Calculated properties

Compound & Space group & Case & Theory & Remark & Result \\
\hline
the reaction H2* → 2 H* on Si-terminated NiSi2(111) precovered with 7.8 Cl per nm² & - & 1.15 nm² cell & harmonic transition-state theory on r2SCAN+rVV10//rev-vdW-DF2 & the same calculation in rev-vdW-DF2 missed its lab check on clean surfaces' barriers; a stray imaginary mode, so a lower structure may lie near; DFT didn't follow the whole path & log10 of the rate constant of the forward reaction in s⁻¹ at 200 °C -0.7; log10 of the rate constant of the forward reaction in s⁻¹ at 300 °C 1.3; log10 of the rate constant of the forward reaction in s⁻¹ at 400 °C 2.7; log10 of the backward rate constant in site⁻¹ s⁻¹ at 300 °C and unit coverages 7.0; log10 of the reactive sticking probability at 300 °C, assuming no blocking by the layer -10.2 \\
TiI4/SiH4/H2 thermal ALD of Ti5Si3 (dosed in that order) on Si/Ti-terminated Ti5Si3(0001) & - & doses: 10 Pa for 2 s then 100 Pa for 10 s then 100 Pa for 10 s, with 5 s purges & a mean-field microkinetic model on r2SCAN+rVV10//rev-vdW-DF2 (worse than guessing on published processes) & this model missed its lab check; no growth of Ti5Si3, with solid TiH2 favoured; that may be false, as this functional puts deposition too far uphill; the outcome rests on a by-product's vapour pressure, which is very unsure & net Si atom uptake per ALD cycle at 200 °C 0.011 atoms/nm²; net Ti atom uptake per ALD cycle at 200 °C 0.012 atoms/nm² \\
monoclinic HfO2, space group P21/c, doped with yttrium (12.5% of cation sites) and containing 3.12% compensating oxygen vacancies & - & epitaxially strained to the (001) plane of the polar phase at -2% biaxial strain, in its own lowest-energy orientation, single Hf28Y4O62 SQS & r2SCAN & not checked against measurements & minimum pseudocubic lattice parameter 4.967 Å; intermediate-length cell edge in the pseudocubic setting 5.156 Å; longest pseudocubic lattice parameter 5.400 Å \\
a-InZnO (In:Zn = 2:1) & - & In atom (bonded to 5 O at 2.06 to 2.28 Å), defect-free quenched configuration #5 & r2SCAN & such values missed their lab check, which had only other elements; a learned potential made the glass & C_Q (e²qQ/h) of ¹¹⁵In -212 MHz; η (EFG) 0.63 \\
encounter complex of WO2Cl2 and GeH2 preceding the gas-phase insertion that yields WO2(GeH2Cl)Cl & - & singlet spin state & r2SCAN-D4//ωB97X-D3(BJ) & not checked against measurements & enthalpy at 298 K with respect to the infinitely separated reactants -105.2 kJ/mol \\
Al3Ru2 & I4/mmm & W_Ru center, chemical potentials bounded by the elemental phases or spontaneous vacancy formation, competing compounds not considered & PBEsol on r2SCAN geometries & not checked against measurements & solution energy of W under Ru-rich conditions, relative to bulk W 2.33 eV; solution energy of W under Al-rich conditions, relative to bulk W 0.65 eV \\
splitting of Pt(acac)2 adsorbed on Pt(111) into surface-bound Pt(CH3C(O)CHC(CH2)O)(acac) and one H adatom & - & acac: acetylacetonate & harmonic transition-state theory on RPBE//rev-vdW-DF2 & - & log10 of the backward rate constant in site⁻¹ s⁻¹ at 300 °C and unit coverages 4.3; reactive sticking coefficient at 300 °C (log10) -22.8 \\
α-quartz SiO2 & P3221 & C on O's site next to interstitial Li, net spin 2 μB at charge +1 and 1 μB at charge 0, in a metastable form at charge +1 & HSE06 + one-dimensional multiphonon theory & a lower electronic state was found; the pair isn't bound at some charges; depends on where the coupling is taken; such values missed their lab check badly, and real capture can be far faster & hole capture cross section by direct multiphonon emission at 300 K for the defect in charge state 0 3.8e-15 cm²; hole capture cross section by direct multiphonon emission at 150 K for the defect in charge state 0 4.9e-15 cm²; hole capture cross section by direct multiphonon emission at 450 K for the defect in charge state 0 3.4e-15 cm²; direct multiphonon hole capture coefficient at 300 K for the defect in charge state 0 2.1e-08 cm³/s; activation energy of the hole capture cross section near 300 K for charge state 0 -0.01 eV \\